| Compound | Space group | System | Functional | Result |
|---|---|---|---|---|
| MnRu6Al5 | Cmmm | - | r²SCAN | K0 221 GPa |
| alpha-tungsten silicide | - | (110) surface | RPBE | non-dissociative H2 adsorption energy with the RPBE functional -0.47 eV |